| Compound | Space group | Case | lab value | Functional | Remark | Result |
|---|---|---|---|---|---|---|
| TaCo2B4 (tantalum cobalt boride) | Immm, orthorhombic | - | - | DFT (PBEsol) | - | lowest optical phonon frequency at Γ (imaginary shown as negative) 172.2 cm^-1 |
| K2Ag2TiSe4 | C222 | - | - | hybrid DFT (HSE06) | - | cell length a 6.187 Å; b-axis length 13.56 Å; lattice parameter c 6.153 Å |
| LaYBC2 | I4mm | (100) surface, 5.6 Å film | - | HSE12 | doubtful: it includes the strain energy of another functional's geometry | E_surf 1.7 J/m^2 |
| Ca2Al2O5 (calcium aluminum oxide) | Ima2, orthorhombic | Al-site Co (Co_Al) (4-fold site), 1/8 substitution | - | DFT (r2SCAN) | - | calculated energy gap between occupied and unoccupied states 1.392 eV |
| L10 CoPt | P4/mmm | Au substituting for Co, 1 in 16 | - | PBEsol+DMFT | - | largest lasting magnetic moment of any d shell in the paramagnetic regime 1.567 μB; highest instantaneous on-site magnetic moment of the d electrons 1.903 μB |
| Zn2GeTe4 | I-42m | (101) surface, 21.3 Å film | - | hybrid DFT (HSE06) | - | average nearest-neighbor distance 2.601 Å; height difference between the highest and lowest nuclei in the film 20.54 Å; shortest interatomic distance 2.543 Å |
| MgHg2STe2 | Cm, monoclinic | Te-site P (P_Te) (next to 3 Hg and 1 Mg), 1/12 substitution | - | hybrid DFT (HSE06) | doubtful: it includes the strain energy of another functional's geometry | substitutional energy 1.8 eV |
| KMg4Bi3 intermetallic | P4/mmm, tetragonal | neutral vacancy on the Bi sublattice (V_Bi) (4-fold site), calculated in a cell of 32 atoms | - | DFT (r2SCAN) | - | net spin magnetic moment per cell 1 μB; highest spin moment of any atom 0.086 μB |
| Y3IrPtAgIn3 | P3, trigonal | neutral antisite Ag on the In sublattice (Ag_In), calculated in a cell of 27 atoms | - | r²SCAN+SOC | - | DOS within ~0.4 eV of EF 0.533 states/eV per atom |
| SrH4N2 | Fddd | Sc substituting for Sr, 1 in 4 | - | DD-RSH-CAM | - | calculated energy gap between occupied and unoccupied states 0.000 eV |
| La6CN2 | P-1, triclinic | - | - | DFT (PBEsol) | - | formation enthalpy -0.7 eV atom⁻¹ |
| YbAu2Si2 (ytterbium gold silicide) | - | film, in (100) orientation,, ca. 11 Å thick, outermost gold exchanged for silver | - | DFT (PBEsol) | - | average nearest-neighbor distance 2.551 Å; thickness between the outermost atoms 8.724 Å; shortest interatomic distance between a substituted site and the remainder of the film 2.484 Å |
| MgIn2Se4 (magnesium indium selenide) | I-42m, tetragonal | Se-site S (S_Se), 5% S substitution | - | hybrid DFT (HSE06) | - | cell length a 5.809 Å; lattice parameter c 11.92 Å; mean distance between the dopant and its 3 nearest neighbours 2.483 Å; lattice volume change on a per-atom basis -0.559 % |
| Ca2Pt4ZnSn3 intermetallic | P-4m2, tetragonal | neutral vacancy on the Ca sublattice (V_Ca), calculated in a cell of 30 atoms | - | DFT (r2SCAN) | - | DOS within ~0.4 eV of EF 0.489 states/eV per atom |
| Zr2C (zirconium carbide) | R-3m, rhombohedral | (11-20) surface, 6.6 Å thick film | - | DFT (LDA) | doubtful: it includes the strain energy of another functional's geometry | E_surf 2.7 J/m^2 |
| Cu2CdSiS4 | Pmn21 | Ta substituting for Cu, 1 in 8 | undoped Cu2CdSiS4 (orthorhombic, Pmn21): band gap = 2.45 eV | hybrid DFT (HSE06) | doubtful: the moment doesn't fit the electron count, so bands are partly filled on this k-mesh | calculated largest eigenvalue gap in the neighborhood of the Fermi level 1.363 eV; calculated energy gap between occupied and unoccupied states 0.000 eV; net spin magnetic moment per cell 1.75 μB; highest spin moment of any atom 0.742 μB |